crystal, space group, method, density [g/cm^3], energy above the convex hull of competing phases [meV/atom], cohesive energy (E_coh) [eV/atom], total DOS at the Fermi energy [per eV per atom]
MoTc3Al2B4, Pmm2, r²SCAN, 7.41, 220, 5.94, 0.49